Relaxed structures from a DFT study of the recoil ejection of O from the surface of initially bare Ru(0001), then modified (added O: 5.3 per nm²)

They can include metastable forms, forms that only their symmetry keeps from distorting, and reference structures, such as a clean host or a free molecule. Many lattices were held, and may come from another functional. Learned potentials proposed many of the starting structures, and made any amorphous part.

A slab (4 O and 60 Ru atoms), relaxed in r2SCAN with the first 24 atoms held:
64
Lattice="9.3427 0 0 -4.6713 8.091 0 0 0 23.7" pbc="T T F"
Ru 3.114 0 2
Ru 7.786 0 2
Ru 0.779 1.349 2
Ru 5.45 1.349 2
Ru -1.557 2.697 2
Ru 3.114 2.697 2
Ru 0.779 4.045 2
Ru 5.45 4.045 2
Ru -1.557 5.394 2
Ru 3.114 5.394 2
Ru -3.893 6.742 2
Ru 0.779 6.742 2
Ru 1.557 0 4.126
Ru 6.229 0 4.126
Ru -0.779 1.349 4.126
Ru 3.893 1.349 4.126
Ru 1.557 2.697 4.126
Ru 6.229 2.697 4.126
Ru -0.779 4.045 4.126
Ru 3.893 4.045 4.126
Ru -3.114 5.394 4.126
Ru 1.557 5.394 4.126
Ru -0.779 6.742 4.126
Ru 3.893 6.742 4.126
Ru 3.116 2.688 6.229
Ru -1.558 5.388 6.222
Ru 0.776 6.735 6.227
Ru 3.109 8.087 6.222
Ru 0.775 1.34 6.252
Ru 5.442 1.339 6.262
Ru 7.779 2.691 6.26
Ru 0.778 4.032 6.263
Ru 5.45 4.04 6.251
Ru 3.113 5.384 6.258
Ru 5.444 6.736 6.264
Ru -1.559 8.083 6.256
Ru 6.203 0.001 8.426
Ru 3.905 1.328 8.394
Ru -0.769 1.371 8.417
Ru 1.546 2.704 8.428
Ru 6.23 2.688 8.384
Ru -0.761 4.022 8.417
Ru 3.898 4.062 8.43
Ru 1.562 5.404 8.358
Ru 6.214 5.4 8.41
Ru 3.906 6.719 8.419
Ru -0.765 6.773 8.432
Ru -3.093 8.09 8.382
Ru 7.768 0.011 10.413
Ru -1.559 5.407 10.409
Ru 0.696 1.417 10.514
Ru -1.445 2.705 10.516
Ru 3.108 2.706 10.481
Ru 0.738 3.957 10.52
Ru 5.425 4.148 10.508
Ru 3.215 5.379 10.516
Ru 5.389 6.653 10.515
Ru 0.748 6.787 10.512
Ru 5.451 1.279 10.576
Ru -1.503 8.045 10.588
O 6.298 2.783 11.67
O 1.573 5.388 11.663
O -3.222 8.075 11.679
O 3.839 1.436 11.793
